Simulation summary

1. Hf₅TiN₆ in #12: DFT-r2SCAN modulus of rigidity (G) 166 GPa, modulus of elasticity 416 GPa, transverse contraction ratio 0.25, crystallographic density D_x 12.5 g/cm³, inverse volume compressibility 278 GPa, elastic anisotropy index Aᵁ 0.40
2. Y8P4S3 in C2/m: DFT-r2SCAN modulus of rigidity (G) 56.5 GPa, modulus of elasticity 139 GPa, transverse contraction ratio 0.23, crystallographic density D_x 4.43 g/cm³, inverse volume compressibility 85.6 GPa, elastic anisotropy index Aᵁ 0.46
3. RbAu₃Se₂ in #164: r2SCAN+rVV10 modulus of rigidity (G) 8.7 GPa, modulus of elasticity 23.0 GPa, transverse contraction ratio 0.32, crystallographic density D_x 8.30 g/cm³, inverse volume compressibility 20.5 GPa, elastic anisotropy index Aᵁ 2.4
4. BaSrO2 in R-3m: DFT-r2SCAN modulus of rigidity (G) 46.1 GPa, modulus of elasticity 117 GPa, transverse contraction ratio 0.27, crystallographic density D_x 5.57 g/cm³, inverse volume compressibility 83.4 GPa, elastic anisotropy index Aᵁ 0.05
5. SrCu(CO₃)₂ in #2: DFT-r2SCAN modulus of rigidity (G) 26.2 GPa, modulus of elasticity 68.8 GPa, transverse contraction ratio 0.31, crystallographic density D_x 3.80 g/cm³, inverse volume compressibility 43.8 GPa, elastic anisotropy index Aᵁ 4.4
6. Cu₃Zn₂Al in #65: DFT-r2SCAN modulus of rigidity (G) 47.1 GPa, modulus of elasticity 127 GPa, transverse contraction ratio 0.34, crystallographic density D_x 7.67 g/cm³, inverse volume compressibility 136 GPa, elastic anisotropy index Aᵁ 9.4
7. Ga7AlAs8 in F-43m: DFT-r2SCAN modulus of rigidity (G) 47.3 GPa, modulus of elasticity 117 GPa, transverse contraction ratio 0.23, crystallographic density D_x 5.08 g/cm³, inverse volume compressibility 72.8 GPa, elastic anisotropy index Aᵁ 0.44
8. Zn₂WMoO₆ in #14: r2SCAN+U modulus of rigidity (G) 88.1 GPa, modulus of elasticity 232 GPa, transverse contraction ratio 0.32, crystallographic density D_x 7.77 g/cm³, inverse volume compressibility 210 GPa, elastic anisotropy index Aᵁ 0.29
9. Ba₃Ca₃Mo₂N₈ in #19: DFT-r2SCAN modulus of rigidity (G) 31.9 GPa, modulus of elasticity 82.6 GPa, transverse contraction ratio 0.30, crystallographic density D_x 4.76 g/cm³, inverse volume compressibility 67.6 GPa, elastic anisotropy index Aᵁ 0.57
10. WCoNi in #44: DFT-r2SCAN modulus of rigidity (G) 72.6 GPa, modulus of elasticity 200 GPa, transverse contraction ratio 0.37, crystallographic density D_x 13.6 g/cm³, inverse volume compressibility 264 GPa, elastic anisotropy index Aᵁ 20
11. ScFe₂Pt₉ in #123: DFT-r2SCAN modulus of rigidity (G) 95.7 GPa, modulus of elasticity 253 GPa, transverse contraction ratio 0.32, crystallographic density D_x 17.6 g/cm³, inverse volume compressibility 238 GPa, elastic anisotropy index Aᵁ 0.37
12. SrPt₂Zn₃ in #191: DFT-r2SCAN modulus of rigidity (G) 35.8 GPa, modulus of elasticity 96.4 GPa, transverse contraction ratio 0.35, crystallographic density D_x 10.1 g/cm³, inverse volume compressibility 106 GPa, elastic anisotropy index Aᵁ 0.06
13. Sc₅Ni₂Bi in #140: DFT-r2SCAN modulus of rigidity (G) 16.1 GPa, modulus of elasticity 44.0 GPa, transverse contraction ratio 0.37, crystallographic density D_x 5.53 g/cm³, inverse volume compressibility 51.6 GPa, elastic anisotropy index Aᵁ 8.8
14. Ca₂MnNbO₆ in #11: r2SCAN+U modulus of rigidity (G) 83.3 GPa, modulus of elasticity 212 GPa, transverse contraction ratio 0.27, crystallographic density D_x 4.57 g/cm³, inverse volume compressibility 154 GPa, elastic anisotropy index Aᵁ 0.27
15. PdPt₉Sb₂ in #123: DFT-r2SCAN modulus of rigidity (G) 47.8 GPa, modulus of elasticity 133 GPa, transverse contraction ratio 0.39, crystallographic density D_x 18 g/cm³, inverse volume compressibility 210 GPa, elastic anisotropy index Aᵁ 0.46
16. Zr₂TiAuN in #123: DFT-r2SCAN modulus of rigidity (G) 90.1 GPa, modulus of elasticity 231 GPa, transverse contraction ratio 0.28, crystallographic density D_x 8.93 g/cm³, inverse volume compressibility 173 GPa, elastic anisotropy index Aᵁ 0.27